Calculated properties

| compound | system | theory | remark | result |
|---|---|---|---|---|
| pair of neutral H and Mg atoms in vacuum | pair energy minus the sum of the isolated-atom energies, lowest state found | scalar-relativistic MP2 | not checked against measurements | pair potential V(r) at r = 0.6 Å 29.27 eV; pair potential V(r) at r = 0.7 Å 19.83 eV; pair potential V(r) at r = 0.8 Å 13.15 eV; pair potential V(r) at r = 0.9 Å 8.368 eV; pair potential V(r) at r = 1 Å 4.992 eV; pair potential V(r) at r = 1.1 Å 2.654 eV |
| pair of neutral O and Zn atoms in vacuum | pair energy minus the sum of the isolated-atom energies, lowest state found | scalar-relativistic Hartree-Fock | not checked against measurements | pair potential V(r) at r = 0.125 Å 11409.1 eV; pair potential V(r) at r = 0.15 Å 8211.1 eV; pair potential V(r) at r = 0.2 Å 4650.7 eV; pair potential V(r) at r = 0.25 Å 2906.1 eV; pair potential V(r) at r = 0.3 Å 1958.6 eV; pair potential V(r) at r = 0.35 Å 1354.7 eV |
| pair of neutral Te and Ta atoms in vacuum | pair energy minus the sum of the isolated-atom energies, lowest state found | scalar-relativistic LDA | not checked against measurements | pair potential V(r) at r = 0.4 Å 8257.9 eV; pair potential V(r) at r = 0.45 Å 5691.9 eV; pair potential V(r) at r = 0.5 Å 4051.1 eV; pair potential V(r) at r = 0.6 Å 2203.2 eV; pair potential V(r) at r = 0.7 Å 1256.4 eV; pair potential V(r) at r = 0.8 Å 738.8 eV |
| pair of neutral Fe and La atoms in vacuum | pair energy minus the sum of the isolated-atom energies, lowest state found | scalar-relativistic r2SCAN | not checked against measurements | pair potential V(r) at r = 0.3 Å 8943.1 eV; pair potential V(r) at r = 0.35 Å 6001.8 eV; pair potential V(r) at r = 0.4 Å 4199.8 eV; pair potential V(r) at r = 0.45 Å 2970.4 eV; pair potential V(r) at r = 0.5 Å 2112.5 eV; pair potential V(r) at r = 0.6 Å 1138.9 eV |
| pair of neutral Si and Au atoms in vacuum | pair energy minus the sum of the isolated-atom energies, lowest state found | scalar-relativistic r2SCAN | not checked against measurements | pair potential V(r) at r = 1.2 Å 48.45 eV; pair potential V(r) at r = 1.3 Å 29.52 eV; pair potential V(r) at r = 1.4 Å 17.41 eV; pair potential V(r) at r = 1.5 Å 9.571 eV; pair potential V(r) at r = 1.6 Å 4.469 eV; pair potential V(r) at r = 1.8 Å -0.914 eV |
| pair of neutral Zn and La atoms in vacuum | pair energy minus the sum of the isolated-atom energies, lowest state found | scalar-relativistic Hartree-Fock | not checked against measurements | pair potential V(r) at r = 0.3 Å 9999.5 eV; pair potential V(r) at r = 0.35 Å 6750.2 eV; pair potential V(r) at r = 0.4 Å 4700.9 eV; pair potential V(r) at r = 0.45 Å 3290.8 eV; pair potential V(r) at r = 0.5 Å 2366.9 eV; pair potential V(r) at r = 0.6 Å 1320.4 eV |
| an isolated pair of neutral O and Ar atoms | lowest electronic state found, relative to the separate atoms | scalar-relativistic ωB97M-V | not checked against measurements | pair potential V(r) at r = 0.1 Å 10680.2 eV; pair potential V(r) at r = 0.125 Å 7504.1 eV; pair potential V(r) at r = 0.15 Å 5545.6 eV; pair potential V(r) at r = 0.2 Å 3294.9 eV; pair potential V(r) at r = 0.25 Å 2082.1 eV; pair potential V(r) at r = 0.3 Å 1380.5 eV |
| pair of neutral Cl and Sb atoms in vacuum | pair energy minus the sum of the isolated-atom energies, lowest state found | scalar-relativistic MP2 | not checked against measurements | pair potential V(r) at r = 1.5 Å 17.55 eV; pair potential V(r) at r = 1.6 Å 10.09 eV; pair potential V(r) at r = 1.8 Å 1.795 eV; pair potential V(r) at r = 2 Å -1.635 eV; pair potential V(r) at r = 2.2 Å -2.800 eV |
| pair of neutral Mn and Hf atoms in vacuum | pair energy minus the sum of the isolated-atom energies, lowest state found | scalar-relativistic PBE0 | not checked against measurements | pair potential V(r) at r = 0.7 Å 650.3 eV; pair potential V(r) at r = 0.8 Å 360.6 eV; pair potential V(r) at r = 0.9 Å 204.7 eV |
| pair of neutral Fe and Pt atoms in vacuum | pair energy minus the sum of the isolated-atom energies, lowest state found | scalar-relativistic r2SCAN | not checked against measurements | pair potential V(r) at r = 0.3 Å 11052.2 eV; pair potential V(r) at r = 0.35 Å 7303.8 eV; pair potential V(r) at r = 0.4 Å 4943.9 eV; pair potential V(r) at r = 0.45 Å 3462.4 eV; pair potential V(r) at r = 0.5 Å 2492.1 eV; pair potential V(r) at r = 0.6 Å 1341.9 eV |
| pair of neutral Ba and W atoms in vacuum | pair energy minus the sum of the isolated-atom energies, lowest state found | scalar-relativistic ωB97M-V | not checked against measurements | pair potential V(r) at r = 0.9 Å 500.7 eV; pair potential V(r) at r = 1 Å 317.7 eV; pair potential V(r) at r = 1.1 Å 204.4 eV |
| pair of neutral Hg and Tl atoms in vacuum | pair energy minus the sum of the isolated-atom energies, lowest state found | scalar-relativistic Hartree-Fock | not checked against measurements | pair potential V(r) at r = 0.45 Å 8389.5 eV; pair potential V(r) at r = 0.5 Å 5852.5 eV; pair potential V(r) at r = 0.6 Å 3103.3 eV; pair potential V(r) at r = 0.7 Å 1770.0 eV; pair potential V(r) at r = 0.8 Å 1052.4 eV; pair potential V(r) at r = 0.9 Å 648.4 eV |
| pair of neutral Si and Ar atoms in vacuum | pair energy minus the sum of the isolated-atom energies, lowest state found | scalar-relativistic Hartree-Fock | not checked against measurements | pair potential V(r) at r = 2.8 Å 0.201 eV |
| an isolated pair of neutral Mg and Tl atoms | lowest electronic state found, relative to the separate atoms | scalar-relativistic MP2 | not checked against measurements; lacks spin-orbit coupling, which matters here | pair potential V(r) at r = 1.5 Å 17.13 eV; pair potential V(r) at r = 1.6 Å 11.99 eV; pair potential V(r) at r = 1.8 Å 6.058 eV; pair potential V(r) at r = 2 Å 2.900 eV; pair potential V(r) at r = 2.2 Å 1.183 eV; pair potential V(r) at r = 2.4 Å 0.333 eV |
| pair of neutral I and Ta atoms in vacuum | pair energy minus the sum of the isolated-atom energies, lowest state found | scalar-relativistic ωB97M-V | not checked against measurements | pair potential V(r) at r = 0.4 Å 8369.9 eV; pair potential V(r) at r = 0.45 Å 5776.9 eV; pair potential V(r) at r = 0.5 Å 4120.8 eV; pair potential V(r) at r = 0.6 Å 2252.1 eV; pair potential V(r) at r = 0.7 Å 1287.9 eV; pair potential V(r) at r = 0.8 Å 762.6 eV |
| an isolated pair of neutral Al atoms | lowest electronic state found, relative to the separate atoms | scalar-relativistic Hartree-Fock | not checked against measurements | pair potential V(r) at r = 0.1 Å 12499.8 eV; pair potential V(r) at r = 0.125 Å 8780.3 eV; pair potential V(r) at r = 0.15 Å 6483.4 eV; pair potential V(r) at r = 0.2 Å 3837.2 eV; pair potential V(r) at r = 0.25 Å 2419.6 eV; pair potential V(r) at r = 0.3 Å 1607.2 eV |
| pair of neutral Ti and Ba atoms in vacuum | pair energy minus the sum of the isolated-atom energies, lowest state found | scalar-relativistic CCSD(T) | not checked against measurements; less sure, as one determinant describes the pair poorly | pair potential V(r) at r = 1.4 Å 37.15 eV; pair potential V(r) at r = 1.5 Å 25.26 eV; pair potential V(r) at r = 1.6 Å 17.16 eV; pair potential V(r) at r = 2.2 Å 1.674 eV; pair potential V(r) at r = 2.4 Å 0.807 eV; pair potential V(r) at r = 2.6 Å 0.339 eV |
| pair of neutral Al and Sb atoms in vacuum | pair energy minus the sum of the isolated-atom energies, lowest state found | scalar-relativistic PBE0 | not checked against measurements | pair potential V(r) at r = 1.2 Å 47.62 eV; pair potential V(r) at r = 1.3 Å 32.24 eV; pair potential V(r) at r = 1.4 Å 21.82 eV; pair potential V(r) at r = 1.5 Å 14.55 eV; pair potential V(r) at r = 1.6 Å 9.393 eV; pair potential V(r) at r = 1.8 Å 3.173 eV |
| pair of neutral Ru and Sb atoms in vacuum | pair energy minus the sum of the isolated-atom energies, lowest state found | scalar-relativistic PBE0 | not checked against measurements | pair potential V(r) at r = 0.8 Å 623.1 eV; pair potential V(r) at r = 0.9 Å 390.8 eV; pair potential V(r) at r = 1 Å 252.6 eV; pair potential V(r) at r = 1.1 Å 165.1 eV; pair potential V(r) at r = 1.2 Å 108.2 eV; pair potential V(r) at r = 1.3 Å 70.50 eV |
| pair of neutral Fe and W atoms in vacuum | pair energy minus the sum of the isolated-atom energies, lowest state found | scalar-relativistic MP2 | not checked against measurements | pair potential V(r) at r = 0.9 Å 209.7 eV |
| pair of neutral V and Tc atoms in vacuum | pair energy minus the sum of the isolated-atom energies, lowest state found | scalar-relativistic MP2 | not checked against measurements | pair potential V(r) at r = 0.3 Å 6741.2 eV; pair potential V(r) at r = 0.35 Å 4497.2 eV; pair potential V(r) at r = 0.4 Å 3129.3 eV; pair potential V(r) at r = 0.45 Å 2247.8 eV; pair potential V(r) at r = 0.5 Å 1649.7 eV; pair potential V(r) at r = 0.6 Å 935.3 eV |
| pair of neutral Ne and S atoms in vacuum | pair energy minus the sum of the isolated-atom energies, lowest state found | scalar-relativistic ωB97M-V | not checked against measurements | pair potential V(r) at r = 1.4 Å 6.013 eV; pair potential V(r) at r = 1.5 Å 4.267 eV; pair potential V(r) at r = 1.6 Å 3.157 eV; pair potential V(r) at r = 1.8 Å 2.010 eV; pair potential V(r) at r = 2 Å 1.223 eV; pair potential V(r) at r = 2.2 Å 0.586 eV |
| pair of neutral V and Sr atoms in vacuum | pair energy minus the sum of the isolated-atom energies, lowest state found | scalar-relativistic CCSD(T) | not checked against measurements | pair potential V(r) at r = 0.8 Å 316.1 eV; pair potential V(r) at r = 0.9 Å 195.3 eV; pair potential V(r) at r = 1 Å 125.5 eV; pair potential V(r) at r = 1.1 Å 81.14 eV; pair potential V(r) at r = 1.2 Å 53.22 eV; pair potential V(r) at r = 1.4 Å 23.86 eV |
| pair of neutral Ru and Pt atoms in vacuum | pair energy minus the sum of the isolated-atom energies, lowest state found | scalar-relativistic r2SCAN | not checked against measurements; lacks spin-orbit coupling, which matters here | pair potential V(r) at r = 1.8 Å 0.883 eV; pair potential V(r) at r = 2 Å -2.782 eV; pair potential V(r) at r = 2.2 Å -3.774 eV |
| pair of neutral Ca and Cr atoms in vacuum | pair energy minus the sum of the isolated-atom energies, lowest state found | scalar-relativistic PBE0 | not checked against measurements | pair potential V(r) at r = 1.8 Å 3.380 eV; pair potential V(r) at r = 2 Å 2.113 eV; pair potential V(r) at r = 2.2 Å 1.134 eV; pair potential V(r) at r = 2.4 Å 0.356 eV; pair potential V(r) at r = 2.6 Å -0.114 eV |
| pair of neutral Sn and La atoms in vacuum | pair energy minus the sum of the isolated-atom energies, lowest state found | scalar-relativistic r2SCAN | not checked against measurements; r2SCAN's free La atom has a configuration that isn't the lowest in CCSD(T) | pair potential V(r) at r = 2 Å 5.140 eV; pair potential V(r) at r = 2.2 Å 0.671 eV; pair potential V(r) at r = 2.4 Å -1.367 eV; pair potential V(r) at r = 2.6 Å -2.100 eV |
| pair of neutral Y and Cd atoms in vacuum | pair energy minus the sum of the isolated-atom energies, lowest state found | scalar-relativistic PBE0 | not checked against measurements | pair potential V(r) at r = 0.3 Å 11031.5 eV; pair potential V(r) at r = 0.35 Å 7558.2 eV; pair potential V(r) at r = 0.4 Å 5281.1 eV; pair potential V(r) at r = 0.45 Å 3729.0 eV; pair potential V(r) at r = 0.5 Å 2720.3 eV; pair potential V(r) at r = 0.6 Å 1560.5 eV |
| pair of neutral Au and Bi atoms in vacuum | pair energy minus the sum of the isolated-atom energies, lowest state found | scalar-relativistic Hartree-Fock | not checked against measurements | pair potential V(r) at r = 1 Å 417.6 eV; pair potential V(r) at r = 1.1 Å 270.1 eV |
| pair of neutral V and Ga atoms in vacuum | pair energy minus the sum of the isolated-atom energies, lowest state found | scalar-relativistic PBE0 | not checked against measurements | pair potential V(r) at r = 0.25 Å 7728.1 eV; pair potential V(r) at r = 0.3 Å 5004.9 eV; pair potential V(r) at r = 0.35 Å 3427.9 eV; pair potential V(r) at r = 0.4 Å 2442.6 eV; pair potential V(r) at r = 0.45 Å 1699.2 eV; pair potential V(r) at r = 0.5 Å 1199.1 eV |
| pair of neutral N and In atoms in vacuum | pair energy minus the sum of the isolated-atom energies, lowest state found | scalar-relativistic r2SCAN | not checked against measurements | pair potential V(r) at r = 0.15 Å 11212.8 eV; pair potential V(r) at r = 0.2 Å 6541.4 eV; pair potential V(r) at r = 0.25 Å 4067.2 eV; pair potential V(r) at r = 0.3 Å 2660.3 eV; pair potential V(r) at r = 0.35 Å 1829.3 eV; pair potential V(r) at r = 0.4 Å 1312.4 eV |
| pair of neutral Ba and Os atoms in vacuum | pair energy minus the sum of the isolated-atom energies, lowest state found | scalar-relativistic CCSD(T) | not checked against measurements | pair potential V(r) at r = 0.45 Å 6179.4 eV; pair potential V(r) at r = 0.5 Å 4455.5 eV; pair potential V(r) at r = 0.6 Å 2470.5 eV; pair potential V(r) at r = 0.7 Å 1424.3 eV; pair potential V(r) at r = 0.8 Å 850.2 eV; pair potential V(r) at r = 0.9 Å 527.2 eV |
| an isolated pair of neutral Mn and Rb atoms | lowest electronic state found, relative to the separate atoms | scalar-relativistic CCSD(T) | not checked against measurements | pair potential V(r) at r = 0.8 Å 308.9 eV; pair potential V(r) at r = 0.9 Å 187.3 eV; pair potential V(r) at r = 1 Å 119.7 eV; pair potential V(r) at r = 1.1 Å 77.47 eV; pair potential V(r) at r = 1.2 Å 51.27 eV; pair potential V(r) at r = 1.3 Å 34.46 eV |